Simulation summary

| Compound | Symmetry | Functional | Static dielectric constant ε_0 | experiment |
|---|---|---|---|---|
| CdGa4As4Se | R3m | DFT (r2SCAN) | 13.4 | - |
| SrAg2SnSe3S | P1 | r²SCAN and r²SCAN+rVV10 | 14.7 | - |
| SnTe2Se6 | C2/m | r²SCAN and r²SCAN+rVV10 | 60.7 | - |
| Rb3Co(NO3)Cl4 | Pnma | r²SCAN+U and HSE06 | 5.3 | - |
| La2W2O9 | P-1 | DFT (r2SCAN) | 24.4 | - |
| SrCaFe2As2F2 | P4mm | r²SCAN and PBEsol+U | 22.0 | - |
| Cu4ZrS4 | I-42m | DFT (r2SCAN) | 9.7 | - |
| defect chalcopyrite HgGa2Te4 | I-4 | r²SCAN and r²SCAN+rVV10 | 13.8 | - |
| KNa2BO3 | Pmmn | DFT (r2SCAN) | 6.4 | - |
| ZnBe2S3 | Fdd2 | DFT (r2SCAN) | 7.8 | - |
| NiP4O11 | P2_1/c | r²SCAN+U and HSE06 | 4.7 | - |
| MgGa2O4 | P4_122 | DFT (r2SCAN) | 9.6 | MgGa2O4 (spinel, Fd-3m): static permittivity = 11.7 |
| BaCu2GeS4 | P3_121 | DFT (r2SCAN) | 10.4 | - |
| BaSi6N8 | Imm2 | DFT (r2SCAN) | 10.7 | - |
| CoB2O4 | C2/c | r²SCAN+U and HSE06 | 8.8 | - |
| CsTmZnTe3 | Cmcm | r²SCAN and r²SCAN+rVV10 | 11.3 | - |
| C7H14O2Cl2 | P1 | r²SCAN and r²SCAN+rVV10 | 3.0 | - |
| Ca3N2 | Ia-3 | DFT (r2SCAN) | 12.3 | - |
| Pd2AuF6 | C2/m | r²SCAN+rVV10 and HSE06 | 4.8 | - |
| ZnBeSe2 | Pmn21 | DFT (r2SCAN) | 8.6 | - |
| GaBr2 | Pnna | r²SCAN and r²SCAN+rVV10 | 17.4 | - |
| Li6Sr3Ta2O11 | Pmma | DFT (r2SCAN) | 13.9 | - |
| MgCdZn2S4 | I-42m | DFT (r2SCAN) | 8.1 | - |
| Pb2OClF | Cmme | DFT (r2SCAN) | 24.0 | - |
| InGa3Se4 | P6_3mc | r²SCAN and r²SCAN+rVV10 | 9.2 | - |
| LiBaBO3 | P2_1/c | DFT (r2SCAN) | 10.7 | - |
| Cs2Li2GeO4 | P-1 | DFT (r2SCAN) | 9.2 | - |
| MgCdSe2 | I-42d | r²SCAN and r²SCAN+rVV10 | 8.0 | - |
| PtTiO4 | I41md | DFT (r2SCAN) | 36.2 | - |
| defect chalcopyrite HgIn2Te4 | - | r²SCAN and r²SCAN+rVV10 | 13.9 | HgIn2Te4 (defect stannite, I-42m): static permittivity = 9.64 (single crystal, along c, 300 K, infrared reflectivity) |
| La3WO6(BO3) | P6_3 | DFT (r2SCAN) | 18.5 | - |
| Cu2O3 | R-3c | r²SCAN and PBEsol+U | 55.1 | - |